formula, symmetry, system, functional, remark, result
Hf₃RhCo₂(010) surface, "Cmmm, orthorhombic", 13.4 Å film, r2SCAN meta-GGA, -, mean nearest-neighbour (NN) spacing 2.648 Å; film thickness measured between the outermost atomic centers 11.36 Å; shortest interatomic distance 2.525 Å
Ba₃Mn₂WO₉, "P-3m1, trigonal", "neutral missing manganese atom, 30-atom cell, from the pure elements", r2SCAN+rVV10, doubtful: it includes the strain energy of another functional's geometry, defect formation enthalpy ΔHf 4.98 eV